Computed values

surface reaction CH<sub>3</sub>C(O)CHC(CH<sub>2</sub>)O(ads) → CH<sub>3</sub>CCHC(CH<sub>2</sub>)O(ads) + O(ads) on ScSi(010) with mixed Sc/Si termination (c < a < b) / r²SCAN+rVV10//rev-vdW-DF2 (remark: not checked against measurements; the program warned about an electronic state) / ΔE<sub>rxn</sub> (species adsorbed separately): 0.15 eV